Simulation summary

r2SCAN predicts that the (210) surface of L12 Al3Dy has a surface formation energy of 1.24 J m⁻².